Calculated properties

Calculations on the initial uptake of HfI4 after the inhibitor bis(dimethylamino)dimethylsilane (100 Pa; a layer with a one-molecule gap in each cell wherever it stays) on bare W(110) as against amorphous SiO2 with 4.1 × 10¹⁴ OH/cm² (precursor pressure of 10 Pa) with transition-state theory on optB88-vdW//r²SCAN+rVV10 (no better than guessing on published processes) (remark: r2SCAN+rVV10 missed its lab check on sticking probabilities; first steps on ideal surfaces, not a film's selectivity; one patch of a glass that a learned potential made; the reference surface relaxed to a lower form; the slab has a lower form; this approach missed its lab check on selectivity; uptake on SiO2 may be too high; uptake on W(110) may be too high) yield a log10(R_W(110)/R_SiO2) for uptake at 150 °C of 0.5, a log10(R_W(110)/R_SiO2) for uptake at 250 °C of 1.4 and a log10(R_W(110)/R_SiO2) for uptake at 350 °C of 2.0.